Calculations on the (100) surface of lautite (CuAsS) (Pnma) (22.9 Å film) with DFT (PBE) yield an ionization potential of 4.3 eV. With RPBE, we obtain for the (010) surface of Ti2CSi (Pmc21) (14.1 Å film) an E_vac − E_F of 4.1 eV. With r2SCAN meta-GGA, we obtain for a neutral zirconium antisite on the vanadium site in MgCu2-type V₂Zr (24-atom supercell, V-rich conditions) a defect formation energy of 0.3 eV. Calculations on Al₂O₇Si₂ (C2/c) with r2SCAN meta-GGA yield a V/N of 11 Å3/atom. Calculations on the (112̄0) surface of cadmium mercury beryllium telluride CdHgBeTe₃ (P3m1) (6.7 Å thick film) with DFT (PBE) yield an ionization potential of 5.3 eV. With DFT (PBE), we obtain for the (100) surface of Ga₂NP (Pmn2₁) (3.5 Å thick film) a theoretical lowest direct band-gap energy E_dir of 2.863 eV. Calculations on the cadmium scandium selenide CdSc₂Se₄ (P4̄2m) with DFT (PBE) yield a V/N of 31 Å3/atom. Calculations on a neutral Si interstitial in tetragonal SiS2 (I-42d) (30-atom cell, Si-rich) with LAK (remark: doubtful: it includes the strain energy of another functional's geometry) yield a defect formation energy of 3.9 eV.